formula & system & functional & remark & result \\
\hline
slab model of the orthorhombic Pca21 HfO2 (001) surface (free-standing, 6 cation layers) & polar axis: c, cell: 1x2 (52 Å²), positive face: F⁻ added, negative face: F replaces O, 1 of each per cell & r²SCAN+rVV10 & the same calculation in HSE06 missed its lab check; the k-mesh can miss a band edge & ionisation energy (from the bulk band edge, polarization's positive face) 8.30 eV; ionisation energy (from the bulk band edge, polarization's negative face) 8.54 eV \\
slab model of the orthorhombic Pca21 Hf0.5Zr0.5O2 (110) surface (free-standing, 8 cation layers) & polar axis [001], Hf planes alternating with Zr planes, O → 2 F substitution at a coverage of 1 per 37 Å² on each surface & r²SCAN+rVV10 & not checked against measurements; the k-mesh can miss a band edge & ionisation energy (mean of both faces) 8.15 eV; electron affinity (mean of both faces) 3.71 eV; calculated band gap (counting any surface states) 4.44 eV \\
slab model of the orthorhombic Pca21 ZrO2 (101) surface (free-standing, 4 cation layers) & c as polar axis, positive polar surface functionalized with OH⁻ and negative one with H⁺, areal density 1 per 37 Å² each & one-shot HSE06 on r²SCAN+rVV10 orbitals and geometries & this method missed its lab check; sensitive to the arrangement of H; the k-mesh can miss a band edge & ionisation energy (from the bulk band edge, polarization's positive face) 7.10 eV; ionisation energy (from the bulk band edge, polarization's negative face) 7.30 eV \\